Calculated properties

Hf3AuCu2Zn3(10-10) (space group P-62m, hexagonal), 12.0 Å thin film
functional: DFT (PBEsol)
density of states within about 0.2 eV of the Fermi level: 0.899 states/eV per atom